Simulation summary

r2SCAN meta-GGA gives Cr substituting for Al (6-fold site) in delta-Al3Ni2 in P-3m1 (1 in 18) a density of states within about 0.4 eV of the Fermi energy of 0.341 states/eV per atom, a spin polarization P close to the Fermi level of 15.68 %, a M_tot per cell of 3.5 μB and a largest on-site spin moment of 3.162 μB.

BEEF-vdW predicts that MoTi2 in I4/mmm has a density of states within about 0.4 eV of the Fermi energy of 1.576 states/eV per atom.